Relaxed structures from a DFT study of C on O's site next to Si on Al's site in Al2O3 (R-3c)

They can include metastable forms, forms that only their symmetry keeps from distorting, and reference structures, such as a clean host or a free molecule. Many lattices were held, and may come from another functional. Learned potentials proposed many of the starting structures, and made any amorphous part.

A supercell with the defect (75 Al, 1 C, 113 O and 1 Si atoms, charge +2, net moment 1 μB), relaxed in HSE06:
190
Lattice="4.7596 10.9917 -4.3321 7.1393 -9.6178 -4.3321 -11.8989 -1.374 -4.3321" pbc="T T T"
Al 0.02 0.009 -11.055
Al 0 -2.74 -10.58
Al -2.37 1.371 -10.569
Al 2.407 1.367 -10.597
O 1.659 -2.853 -9.751
O 4.128 -1.222 -9.765
O 4.148 1.215 -9.759
O -3.12 5.37 -9.758
O -3.11 -5.374 -9.744
O -0.925 -4.112 -9.736
O -3.111 -2.85 -9.746
O -0.721 -1.258 -9.723
O -3.305 -0.01 -9.745
O 1.487 0.002 -9.747
O -0.717 1.26 -9.731
O 1.674 2.844 -9.74
O -3.105 2.855 -9.742
O -0.918 4.124 -9.744
Al -4.763 -5.488 -8.915
Al -0.001 -5.483 -8.906
Al -2.378 -1.374 -8.894
Al 2.368 -1.382 -8.914
Al 7.223 -1.439 -8.906
Al -4.764 2.745 -8.915
Al 0.009 2.744 -8.901
Al 4.774 2.754 -8.9
Al -2.452 6.832 -8.916
Al -4.74 -8.237 -8.418
Al -2.38 -4.125 -8.419
Al 2.374 -4.11 -8.43
Al -4.764 0.001 -8.429
Al -0.01 -0.001 -8.405
Al 9.555 0.021 -8.376
Al -2.383 4.1 -8.422
Al 2.383 4.106 -8.422
Al -4.773 8.247 -8.43
Al 4.638 0.001 -8.33
O 5.7 -1.333 -7.662
O 0.833 6.841 -7.658
O -1.671 8.071 -7.689
O -3.818 -9.616 -7.576
O -1.637 -8.362 -7.568
O -6.396 -8.345 -7.573
O -4.022 -6.753 -7.578
O 0.731 -6.745 -7.584
O -6.211 -5.48 -7.573
O -1.458 -5.496 -7.576
O 3.307 -5.472 -7.587
O -4.034 -4.226 -7.569
O 0.724 -4.224 -7.579
O 5.491 -4.222 -7.59
O -6.422 -2.642 -7.585
O 3.116 -2.614 -7.604
O 7.867 -2.643 -7.579
O -3.852 -1.372 -7.562
O 0.908 -1.379 -7.575
O 10.453 -1.367 -7.558
O -6.408 -0.126 -7.573
O -1.671 -0.115 -7.558
O 3.051 -0.108 -7.569
O 7.861 -0.107 -7.626
O 5.518 1.445 -7.633
O -4.035 1.478 -7.579
O 0.719 1.48 -7.568
O -6.221 2.746 -7.594
O -1.458 2.742 -7.575
O 3.315 2.724 -7.589
O 8.07 2.758 -7.572
O -4.036 4.007 -7.584
O 0.732 3.996 -7.583
O 5.49 3.996 -7.58
O -6.412 5.608 -7.578
O -1.671 5.586 -7.581
O 3.089 5.609 -7.572
O -3.846 6.874 -7.575
O -6.405 8.137 -7.57
O -4.012 9.727 -7.594
O -1.685 -2.64 -7.547
O 10.267 1.499 -7.549
Al -4.777 -2.743 -6.793
Al 4.762 -2.74 -6.757
Al -7.148 1.377 -6.757
Al -2.355 9.622 -6.828
Al -7.138 -6.868 -6.739
Al -2.373 -6.873 -6.736
Al 2.372 -6.791 -6.742
Al -0.016 -2.746 -6.733
Al 9.529 -2.749 -6.731
Al -2.389 1.383 -6.742
Al 2.353 1.387 -6.714
Al 7.15 1.377 -6.743
Al -4.767 5.493 -6.743
Al -0.017 5.46 -6.741
Al 4.766 5.487 -6.737
Al -4.747 -5.519 -6.268
Al -0.012 -5.487 -6.257
Al 4.77 -5.485 -6.256
Al -7.174 -1.382 -6.271
Al 7.149 -1.366 -6.259
Al -0.013 2.733 -6.253
Al -9.521 2.755 -6.258
Al -4.764 2.766 -6.275
Al -2.378 6.84 -6.258
Al 7.127 6.864 -6.266
Al 2.527 -9.405 -6.244
Al -2.4 -1.369 -6.236
Al 2.355 -1.377 -6.248
Al 4.753 2.752 -6.249
Al 2.42 6.85 -6.232
O -0.474 9.464 -6.009
O 4.088 -9.687 -5.366
O 1.66 -8.104 -5.404
O 6.427 -8.117 -5.403
O -0.915 -6.874 -5.409
O 3.839 -6.859 -5.415
O -3.106 -5.613 -5.417
O 1.646 -5.596 -5.417
O 6.414 -5.597 -5.414
O -5.492 -3.997 -5.385
O -0.747 -4.009 -5.408
O 4.03 -4 -5.424
O -8.076 -2.76 -5.43
O 1.444 -2.748 -5.415
O 6.213 -2.733 -5.435
O -10.242 -1.484 -5.414
O -5.496 -1.535 -5.375
O -0.755 -1.493 -5.397
O 4.033 -1.477 -5.444
O -7.868 0.113 -5.424
O 1.639 0.111 -5.403
O 6.409 0.108 -5.427
O -10.434 1.383 -5.411
O -5.7 1.4 -5.443
O -0.945 1.357 -5.407
O 3.838 1.37 -5.426
O -7.874 2.646 -5.415
O -3.117 2.625 -5.416
O 1.643 2.633 -5.413
O 6.405 2.625 -5.424
O -5.49 4.242 -5.417
O -0.732 4.225 -5.415
O 4.023 4.233 -5.422
O -3.304 5.496 -5.416
O 1.452 5.496 -5.431
O 6.217 5.487 -5.424
O -0.716 6.755 -5.437
O 4.051 6.751 -5.408
O 1.733 8.312 -5.363
O 6.41 8.351 -5.415
O 3.863 9.629 -5.39
O -3.383 -2.744 -5.327
O -3.155 0.07 -5.349
Al -2.38 -4.143 -4.56
Al 2.376 -4.113 -4.577
Al -9.518 0.004 -4.581
Al -0.009 -0.01 -4.561
Al 4.754 0 -4.582
Al -4.838 0.054 -4.624
Al -2.386 4.119 -4.575
Al 2.378 4.119 -4.573
Al 4.772 8.237 -4.557
Al 4.795 -8.204 -4.537
Si -4.837 -2.865 -4.152
Al 2.393 -6.855 -4.077
Al -0.011 -2.754 -4.085
Al 4.748 -2.752 -4.106
Al -7.16 1.41 -4.109
Al -2.369 1.377 -4.09
Al 2.368 1.371 -4.082
Al -0.001 5.476 -4.091
Al 4.761 5.496 -4.09
O 3.112 -5.377 -3.252
O 0.914 -4.128 -3.252
O 3.1 -2.859 -3.261
O -6.205 0.036 -3.298
O 3.296 -0.006 -3.256
O -4.026 1.296 -3.257
O 3.105 2.858 -3.256
O 0.924 4.122 -3.25
O 3.106 5.387 -3.251
O -1.674 -2.872 -3.233
O 0.714 -1.266 -3.243
O -1.473 -0.003 -3.229
O 0.719 1.262 -3.242
O -1.653 2.866 -3.248
C -4.307 -1.583 -2.893
Al 2.367 -1.383 -2.414
Al 0 2.754 -2.401
Al -2.311 -1.375 -2.326
Al 0.015 0.018 -1.912
